Q: What does HSE06 (relaxed in HSE06) give for (N₂)_i in a-InGaZnO₄ (270 K/ps quench) (Fermi level at the CBM, referenced to gas-phase N₂) (remark: a learned potential made the glass; not checked against measurements; without dispersion)?
A: The formation energy SD over void-adjacent sites (net charge 0) is 0.34 eV.

Task: estimate the rev-vdW-DF2 result for the band of the C-H stretch of CH3 bonded to N (one mode per cell) at the reacting site after the step O-H* + SiMe3(NMe2) → O-SiMe2(NMe2)* + CH4 on amorphous SiO₂ slab bearing 4.1 OH per square nanometer of surface (1.5 nm² per periodic cell) (remark: not checked against measurements; one small patch, and a learned potential made the glass; the product may have lower forms).
Answer: integrated IR absorption intensity per cell, polarised along the surface normal 1.2 km/mol

Task: estimate the PBEsol on r2SCAN geometries result for one impact of a neutral 35 eV Ar atom on pristine Si(100) in the p(2×2) asymmetric-dimer structure (incident along the normal, on a line that passes 1.79 Å from Si at the top and 0.84 Å from Si 1.4 Å below the top, slab at 0 K, at the moment of the greatest force on the projectile) (remark: not checked against measurements; one trajectory, not a mean).
Answer: system potential energy measured from that of the unperturbed target and the free projectile 10.89 eV

Task: estimate the hybrid DFT (HSE06) result for the Ti interstitial in 4H-SiC (P6₃mc, #186) (4H polytype, charge +1, spin 3/2, about C3v symmetry, nucleus: C with 4 Si at 1.88 to 1.89 Å, 5.0 Å from the atom with the most spin, mean of 3 alike).
Answer: A(¹³C) principal value (smallest in magnitude) 4.25 MHz, ¹³C hyperfine tensor eigenvalue with the second-largest absolute value 4.28 MHz, A(¹³C) principal value (largest in magnitude) 5.10 MHz and core contribution to A_iso(¹³C) -0.08 MHz

Q: What does ωB97X-D3(BJ) give for the vapor-phase ligand metathesis of Pt(CH₂CHCH₂)₂ with SiH₂Cl₂ giving Pt(CH₂CHCH₂)Cl and SiH₂ClCH₂CHCH₂?
A: The newly formed Pt–Cl bond distance in product 1 is 2.24 Å, the BO_Mayer(Pt–Cl) of the new bond in product 1 is 0.94, the Hirshfeld partial charge on the Pt atom of the first product is 0.25 e, the interatomic distance R(Si-C) of the newly created bond in the second product is 1.87 Å, the Mayer bond order of the new Si-C bond in the second product is 1.05 and the charge on the silicon centre in the second product by Hirshfeld partitioning is 0.34 e.

Task: estimate the CCSD(T)//ωB97X-D3(BJ) result for gaseous PdCp (name: (cyclopentadienyl)palladium) (remark: not checked against measurements; a structure keeps a stray imaginary mode).
Answer: vertical ionization energy 6.98 eV, adiabatic ionization energy 6.93 eV, E(neutral) − E(anion) with both at the neutral equilibrium geometry 1.02 eV and EA (adiabatic, to the rearranged anion) 1.37 eV

Task: estimate the r2SCAN+rVV10 result for the reaction P-O + HCl → P-Cl + H-O of one molecule with one P-O bond in phosphosilicate glass (PSG) with P:Si = 1:8 (Si₃₂P₄O₇₄ model) (one bond selected for low product energy, r = 1.58 Å, CN(attacked P) = 4 O, CN(leaving O) = 1 P + 1 Si, angle at the leaving atom 143°) (remark: not checked against measurements; the glass is a bond-switching model).
Answer: energy of the pre-reaction complex relative to the gas-phase molecule and the bare glass -0.18 eV

Task: estimate the r2SCAN + Boltzmann transport with a constant relaxation time result for L12 YPd3 (Pm-3m) (r2SCAN structure) (remark: this method missed its lab check on Hall coefficients for a constant mean free path).
Answer: ordinary Hall coefficient R_0 in the weak-field limit at 295 K (negative for electron-like carriers) 0.831 ×10⁻¹⁰ m³/C

Task: estimate the hybrid DFT (HSE06) result for Os replacing Ga in α-GaN (total spin moment of 2 μB in the +3 charge state and 1 μB in the +2 charge state).
Answer: ε(+3/+2) − E_v 0.39 eV and E_c − ε(+3/+2) 2.82 eV

Q: What does PBEsol ΔSCF on r2SCAN geometries give for an added F atom (bonded to 1 Si at 1.61 Å and 1 Ru at 2.42 Å with an angle of 113°; 2.4 Å into the amorphous SiO2 from the electrode's outer plane) at F on O's site (2.4 Å into the amorphous SiO2 from the electrode's outer plane) in a stack of Ru(0001)/a-SiO₂/Ru(0001) MIM structure with 1.1 added oxygen atoms per nm² (remark: atoms' shifts narrowly missed their lab check; one small model of the interface; the oxide's binding energies are probably too high)?
A: The F 1s core-electron binding energy (CEBE) from the Fermi level, with one-line calibration to experiment is 686.23 eV.

Task: estimate the r2SCAN+rVV10 result for hydroxyl-terminated anatase TiO₂(001) (4.7 μ1-OH nm⁻²) after HF adsorption at 1.6 nm⁻² (1.28 nm² slab cell) (remark: a rebuilt layer, which a real surface needn't reach; from a provisional projection).
Answer: mean ICOHP per F–Ti bond, added F with 1 Ti neighbours -5.40 eV and mean F-Ti bond order (ICOBI) for added F bonded to 1 Ti 0.77

Q: What does r2SCAN+rVV10 give for a slab model of the orthorhombic Pca21 Hf₀.₅Zr₀.₅O₂ (011) surface (free-standing, 8 cation layers) (polar along c, alternating Hf/Zr cation planes, 37 Å² surface cell with 1 O per face exchanged for 2 Cl each, faces named after the polarization direction as cut) (remark: not checked against measurements; the film left that phase as it relaxed, and what it became depends on the search)?
A: The deviation of the cation interplanar spacing d_7,8 from its bulk value (planes indexed from the surface with positive polarization charge) is -13.4 %.

Task: estimate the harmonic transition-state theory on rev-vdW-DF2 result for surface decomposition of MoO₂I* to MoOI* + O* on the Si termination of tetragonal-phase MoSi₂(112) (remark: this method missed its lab check on barriers; only an estimate, as no saddle converged).
Answer: log10 of the reverse rate constant in s⁻¹ at 300 °C, per site at unit coverages 6.9

Task: estimate the B2GP-PLYP-D3(BJ)//ωB97X-D3(BJ) result for gas-phase SbFCl fragmenting into SbF and atomic chlorine (remark: not checked against measurements).
Answer: ΔE_diss(0 K) 3.28 eV

Task: estimate the PBE0-D3(BJ)//ωB97X-D3(BJ) result for gaseous SeF (name: selenium monofluoride) (remark: this method's mean absolute error is over its lab check's limit).
Answer: EA_ad 2.17 eV

Task: estimate the r2SCAN+rVV10 result for one Rh adatom on free-standing monolayer h-BN with a four-atom hole (one N and its three neighbours) whose 6 rim atoms each carry one H (at the highest point of the minimum-energy path through the sheet).
Answer: E_def of the sheet 0.48 eV